{"formula": "Au₂BrI", "sg": "P4₂cm", "case": "freestanding sheet, thickness 1 layer", "xc": "HSE06+D3(BJ)", "remark": "doubtful: it includes the strain energy of another functional's geometry", "formation energy per atom [eV per atom]": -0.08}
{"formula": "Ti3Nb3GeSi2", "sg": "P-62m", "xc": "vdW-DF2", "formation energy per atom [eV per atom]": -0.43}
{"formula": "aluminum vanadate", "sg": "Cmcm", "xc": "r²SCAN-L", "remark": "doubtful: it includes the strain energy of another functional's geometry", "formation energy per atom [eV per atom]": -2.78}
{"formula": "HfTiCrIr", "sg": "I4/mmm", "xc": "MACE-MPA-0 (machine-learned potential)", "formation energy per atom [eV per atom]": -0.45}
{"formula": "La₂PAs", "sg": "P4/mmm", "xc": "PET-OMat-S (machine-learned potential)", "formation energy per atom [eV per atom]": -1.57}
{"formula": "LaH₂I", "sg": "R-3m", "xc": "r²SCAN+D3(BJ)", "formation energy per atom [eV per atom]": -1.22}
{"formula": "Cr₄N", "sg": "Fdd2", "xc": "DFT (LDA)", "remark": "doubtful: it includes the strain energy of another functional's geometry", "formation energy per atom [eV per atom]": -0.32}
{"formula": "ZrTiTa₂Ge₂", "sg": "Cmcm", "xc": "SOGGA11", "formation energy per atom [eV per atom]": -0.67}
{"formula": "MoRuGe₄", "sg": "P2₁/m", "xc": "rev-vdW-DF2", "remark": "doubtful: it includes the strain energy of another functional's geometry", "formation energy per atom [eV per atom]": -0.12}
{"formula": "InGaGe₂Te₆", "sg": "P312", "xc": "HSE06+D3(BJ)", "formation energy per atom [eV per atom]": -0.20}
{"formula": "ScBiSb₂S₆", "sg": "Cm", "xc": "PET-MAD-S 1.6+D3(BJ) (machine-learned potential)", "formation energy per atom [eV per atom]": -0.79}
{"formula": "Hf₃ZrIr₄Sn₄", "sg": "Pm", "xc": "DFT (r2SCAN)", "formation energy per atom [eV per atom]": -0.61}
{"formula": "CaIn₂SnBi₂", "sg": "Pmc2₁", "xc": "DFT-PBEsol", "formation energy per atom [eV per atom]": -0.24}
{"formula": "Sb₆STe₈", "sg": "Cm", "xc": "rVV10", "formation energy per atom [eV per atom]": -0.13}
{"formula": "Sc₆Au₅Ag", "sg": "Cmmm", "xc": "SevenNet-0 (machine-learned potential)", "formation energy per atom [eV per atom]": -0.76}
{"formula": "BaSrPt₂Ga₂", "sg": "P-3m1", "xc": "TM", "remark": "doubtful: it includes the strain energy of another functional's geometry", "formation energy per atom [eV per atom]": -0.66}
{"formula": "RbAlS2", "sg": "C2", "xc": "AM05", "remark": "doubtful: it includes the strain energy of another functional's geometry", "formation energy per atom [eV per atom]": -1.23}
{"formula": "MnRuSe2", "sg": "P-4m2", "case": "sheet, 1 layer", "xc": "rVV10", "formation energy per atom [eV per atom]": -0.09}
{"formula": "NiAgSe₃", "sg": "C2/m", "xc": "DFT (r2SCAN)", "formation energy per atom [eV per atom]": -0.18}
{"formula": "La3AlS6", "sg": "R3", "xc": "DFT-PBEsol", "formation energy per atom [eV per atom]": -1.81}
{"formula": "Cu2GeS3", "sg": "Imm2", "xc": "hybrid DFT (HSE06)", "remark": "doubtful: it includes the strain energy of another functional's geometry", "formation energy per atom [eV per atom]": -0.43, "experiment": "Cu2GeS3 (Cc): formation enthalpy -213.7 kJ/mol (298 K, EMF)"}
{"formula": "CdHgZn2Se4", "sg": "Pm", "xc": "hybrid DFT (HSE06)", "formation energy per atom [eV per atom]": -0.69}
{"formula": "Cd₂TaNbO₇", "sg": "Cm", "xc": "SevenNet-l3i5 (machine-learned potential)", "formation energy per atom [eV per atom]": -2.13}
{"formula": "Zn₃S₂Te", "sg": "P3m1", "xc": "DFT-PBEsol", "formation energy per atom [eV per atom]": -0.62}
{"formula": "HfTaFe₄", "sg": "F-43m", "xc": "MACE-MPA-0 (machine-learned potential)", "formation energy per atom [eV per atom]": -0.27}
{"formula": "In₂AlGaSe₆", "sg": "P1", "xc": "PET-OMat-S (machine-learned potential)", "formation energy per atom [eV per atom]": -0.62}
{"formula": "Co₃Ag", "sg": "Pmmn", "xc": "DFT-PBEsol", "formation energy per atom [eV per atom]": 0.33}
{"formula": "Mn2AuN", "sg": "R-3m", "xc": "DFT-PBEsol", "formation energy per atom [eV per atom]": -0.25}
{"formula": "Fe4Co3", "sg": "R-3m", "xc": "r²SCAN+rVV10", "formation energy per atom [eV per atom]": -0.19}
{"formula": "Ti₁₀SiGe", "sg": "C2/m", "xc": "PET-OMAD-S (machine-learned potential)", "formation energy per atom [eV per atom]": -0.30}
{"formula": "LaYTa₂O₈", "sg": "C2", "xc": "vdW-DF-cx", "formation energy per atom [eV per atom]": -3.49}
{"formula": "Ni2AgIn", "sg": "P-3m1", "xc": "DFT (r2SCAN)", "formation energy per atom [eV per atom]": 0.08}